DFT results

monoclinic Hf1 I2 P2 Si1 [#6], 0.5 GPa / rev-vdW-DF2 / atomic volume: 27.2 Å³/atom
orthorhombic Nb1 Si4 Ti2 V1 [#47] / BLYP (remark: doubtful: it includes the strain energy of another functional's geometry) / formation energy: -0.18 eV/atom
TaV4WC6 [P-6] / r2SCAN+rVV10 / DOS within ~0.4 eV of E_F: 0.831 states/eV per atom
PdCo2NiSi8 [C2/m] / DFT-LDA (remark: doubtful: it includes the strain energy of another functional's geometry) / formation energy: -0.51 eV/atom
orthorhombic Al4 As3 N1 [#38] / GGA-PBEsol / crystal density: 3.762 g/cc / mean nearest-neighbor separation: 2.187 Å / unit-cell parameter a: 3.768 Å / lattice parameter b: 7.629 Å / c-axis lattice parameter: 10.64 Å / ⟨d⟩ from the N site to its 4 NNs: 2.058 Å
BN [P-6m2] / r2SCAN+rVV10 / second-order elastic constant C33: 38.09 GPa / second-order elastic constant C44: 6.57 GPa / Voigt-Reuss-Hill Poisson ratio ν_VRH: 0.218 [measured: BN (cubic, F-43m): Poisson's ratio 0.12]
Sb2VFeO6 [R3] / GGA-PBEsol (remark: not the ground state; doubtful) / formation energy: -1.52 eV/atom
MgZn2O3 [Imm2], +2% biaxial strain in the (001) plane / GGA-PBE (remark: without LO-TO splitting) / highest phonon wavenumber at q = 0 (without LO–TO splitting): 517 cm⁻¹